First-principles data

TaMoRh2 (P4/mmm), at 5 GPa by DFT (PBEsol) -> cell volume per atom 14.6 Å^3/atom
orthorhombic ordered CuIn0.25Ga0.25Al0.5S2 (#38) by r2SCAN meta-GGA -> cell volume per atom 19.0 Å^3/atom
orthorhombic ordered In0.4Al0.6P0.2As0.8 (#44), (001) biaxial strain, ε = +3% by DFT (PBEsol) -> cell volume per atom 24.9 Å^3/atom
hexagonal Au2Sb3 (#194) by r2SCAN meta-GGA -> cell volume per atom 25.2 Å^3/atom